Simulation summary

Within AM05, SnPb5SeTe3S2 in Pm (remark: doubtful: it includes the strain energy of another functional's geometry) is found to have a mixing energy relative to SnPb₅SeTe₅ and SnPb₅SeS₅ in the Pm structure of 46.26 meV atom⁻¹.